First-principles data

## amorphous InGaO_x (In/Ga = 1/2), Ga atom (bonded to 5 O; 2.93 Å from the defect) at an O vacancy holding one H (charge -1; as H on metal; the missing O was bonded to 3 Ga; nearest metals Ga at 1.9 Å, Ga at 2.2 Å, Ga at 2.5 Å, Ga at 2.5 Å and Ga at 2.9 Å)
r2SCAN results
remark: such values missed their lab check; a learned potential made the glass; metals trap two of the electrons, and in HSE06 such forms are almost never as stable as charge +1; includes a lasting rearrangement of the glass
⁷¹Ga quadrupolar coupling constant C_Q: 12.0 MHz
quadrupolar asymmetry parameter η_Q: 0.65